First-principles data

With harmonic transition-state theory on optB88-vdW//rev-vdW-DF2, we obtain for the elementary step *Al(Me-amd)(C2H5) → *Al(Me-amd) + *C2H5 over Al/Ni-terminated NiAl(110) (Me-amd: N,N'-dimethylacetamidinate) (remark: the same calculation in rev-vdW-DF2 missed its lab check on barriers) a 200 °C forward rate constant, log10(k/s⁻¹) of 4.4, a 300 °C forward rate constant, log10(k/s⁻¹) of 5.9, a 400 °C forward rate constant, log10(k/s⁻¹) of 7.1 and a base-10 logarithm of the per-site reverse rate constant in s⁻¹ at 300 °C and unit coverages of 10.1.